DFT results

Task: estimate the HSE06 result for MgCdZn<sub>2</sub> (I4/mmm) (with the lattice vectors of MgAuZn<sub>2</sub>).
Answer: calculated band-gap energy 0.00 eV

Q: What does GGA-PBEsol give for Pd3Sn (I4/mmm)?
A: The calculated band-gap energy is 0.00 eV.

Q: What does SCAN give for WMoSi<sub>2</sub>C<sub>4</sub> (P3m1) (uniaxially strained by +2% along [0001])?
A: The calculated band-gap energy is 0.00 eV.

Q: What does rVV10 give for Zr<sub>3</sub>S<sub>2</sub>Se<sub>4</sub> (R3) (at 0.5 GPa)?
A: The calculated band-gap energy is 0.39 eV.

Task: estimate the HSE06 result for ReIr<sub>5</sub> (Cmmm) ((001) plane strained biaxially by +3%, remaining dimensions unchanged).
Answer: calculated band-gap energy 0.00 eV

Task: estimate the HSE06 result for LiAgGa<sub>2</sub>Te<sub>4</sub> (I-4).
Answer: calculated band-gap energy 1.91 eV

In the lab, unstrained ZrSe3 (ZrSe3 type, P21/m) shows an optical gap of 1.25 eV.
Task: estimate the HSE03+SOC result for ZrSe<sub>3</sub> (P2<sub>1</sub>/m) ((001) plane strained biaxially by +3%, remaining dimensions unchanged).
Answer: calculated band-gap energy 1.16 eV

Task: estimate the SOGGA result for HfCr<sub>5</sub>Ga<sub>2</sub> (P-4m2).
Answer: calculated band-gap energy 0.00 eV

Task: estimate the HSE06 result for HfSnO<sub>4</sub> (C2/c) ((100) plane strained biaxially by +1.5%).
Answer: calculated band-gap energy 4.69 eV

Q: What does HSE06 give for Pb<sub>4</sub>Se<sub>2</sub>STe (Cm)?
A: The calculated band-gap energy is 0.95 eV.

Task: estimate the LDA result for Co<sub>2</sub>AsPO<sub>8</sub> (P-1).
Answer: calculated band-gap energy 1.06 eV

Task: estimate the LDA (VWN) result for CaMgAsH (P4/nmm).
Answer: calculated band-gap energy 0.72 eV

Q: What does GGA-PBEsol give for BiGaSO<sub>6</sub> (P312)?
A: The calculated band-gap energy is 2.37 eV.

Q: What does HSE06 give for GdSnN (P4/nmm) (at 1 GPa)?
A: The calculated band-gap energy is 0.00 eV.

Q: What does LDA give for V<sub>4</sub>Cr (R-3m) (strained +1.5% in shear between [11-20] and [0001])?
A: The calculated band-gap energy is 0.00 eV.

Task: estimate the TM result for CuIn (P63/mmc).
Answer: calculated band-gap energy 0.00 eV

Q: What does HSE06 give for La3CoSn (Pm-3m) (+1.6% biaxial strain in the (111) plane)?
A: The calculated band-gap energy is 0.00 eV.

As measured, unstrained SiC (2H, P63mc) has a band gap of 3.3 eV (indirect).
Q: What does r²SCAN-L give for wurtzite SiC ((11-20) plane strained biaxially by +0.8%)?
A: The calculated band-gap energy is 2.51 eV.

Task: estimate the SCAN+rVV10 result for VInSbF<sub>6</sub> (P3) ((0001) plane strained biaxially by +1%).
Answer: calculated band-gap energy 1.28 eV

Q: What does rVV10 give for TiV<sub>2</sub>S<sub>4</sub>Se<sub>2</sub> (P-3m1) (with the lattice vectors of TiSn<sub>2</sub>S<sub>4</sub>Se<sub>2</sub>)?
A: The calculated band-gap energy is 0.00 eV.

Q: What does AK13 give for Al<sub>3</sub>GaGeAs<sub>2</sub>Se (Cm)?
A: The calculated band-gap energy is 2.14 eV.

Q: What does optB88-vdW give for CsCl-type LaCd (Pm-3m)?
A: The calculated band-gap energy is 0.00 eV.

Q: What does HSE06 give for Cs<sub>2</sub>Mg<sub>2</sub>Au<sub>2</sub>Se<sub>3</sub>S (Cm)?
A: The calculated band-gap energy is 3.12 eV.

Q: What does LDA give for Hf2PTe2 (R-3m) (on the lattice of Hf2PSe2)?
A: The calculated band-gap energy is 0.00 eV.

Task: estimate the r²SCANh+SOC result for CdZn3Hg2S5Se (Cm) (+3.6% biaxial strain in the (001) plane, other dimensions held).
Answer: calculated band-gap energy 1.27 eV

Q: What does HISS give for CsRbSn<sub>2</sub>O<sub>3</sub> (R-3m) ((10-10) plane strained biaxially by -2.4%)?
A: The calculated band-gap energy is 1.86 eV.

Q: What does GGA-PBEsol give for CaScCu<sub>2</sub>Pb<sub>2</sub> (P-3m1) ((0001) plane strained biaxially by +1.5%, remaining dimensions unchanged)?
A: The calculated band-gap energy is 0.00 eV.

Task: estimate the GGA-PBEsol result for Cs<sub>2</sub>CuCl (Cmcm).
Answer: calculated band-gap energy 0.00 eV

Q: What does optB88-vdW give for AuRhO<sub>2</sub> (R-3m)?
A: The calculated band-gap energy is 0.38 eV.

Task: estimate the B3LYP result for Y2CN2O2 (P-3m1) (on the lattice of Lu2CN2O2).
Answer: calculated band-gap energy 5.71 eV

Task: estimate the HSE06 result for CdZnSi<sub>2</sub>As<sub>4</sub> (I-4) ((100) plane strained biaxially by +1%).
Answer: calculated band-gap energy 1.60 eV

Q: What does HSE06 give for InGa<sub>2</sub>N<sub>2</sub>As (Imm2)?
A: The calculated band-gap energy is 0.00 eV.